Calculated properties

DFT (r2SCAN) run on indium manganese nickel selenide InMn4NiSe8 (F-43m) (remark: doubtful; without LO-TO splitting) finished: highest zone-center phonon = 252 cm-1